At the PET-OMat-S (machine-learned potential) level, Nb4CrN5 (C2/m) (remark: without LO-TO splitting) shows a highest zone-center phonon of 581 cm⁻¹. According to PBE, InAlN2 (P3m1) has a volume of 13 Å³ per atom. According to HSEsol, a sheet of GeSc2SeTe3 (+0.5% equibiaxial in-plane strain) has a computed smallest direct gap of 0.952 eV. According to PBE, tantalum(V) oxide (Pmmn) (under uniaxial strain of -1.5% in the [001] direction, other dimensions fixed) has a hole mass (harmonic mean over directions) of 2.165 m_e, an energy relative to the unstrained cell of 4.859 meV/atom and a uniaxial stress, positive in tension of -8.341 GPa. At the SCAN level, Pb2CGe (P63mc) shows a computed band gap of 0.0 eV. At the HSE06@PBE level, KBaSnNbO6 (F-43m) shows a computed smallest direct gap of 5.180 eV. According to CHGNet 0.3.0 (machine-learned potential), a sheet of Hf2ZrS2Se4 (uniaxial strain of +1.5% in the sheet plane, transverse to the shortest primitive vector) (remark: without LO-TO splitting) has a highest zone-center phonon of 255 cm⁻¹. At the LDA level, TaNbN2 (P-6m2) shows a density of states within about 0.2 eV of the Fermi level of 0.087 states/eV per atom.